DFT results

crystal & space group & system & method & remark & hole effective mass (harmonic mean over directions) [m_0] \\
\hline
CdSnO$_{3}$ & No. 12 & +0.8% isotropic strain within the (100) plane & DFT-PBEsol & doubtful & 3.383 \\